DFT results

atomic O adsorbed on Ir(111) precovered with 1.2 (EtCp) per nm², 1.61 nm² cell by rev-vdW-DF2 => shortest bond from adsorbate O to surface Ir 2.05 Å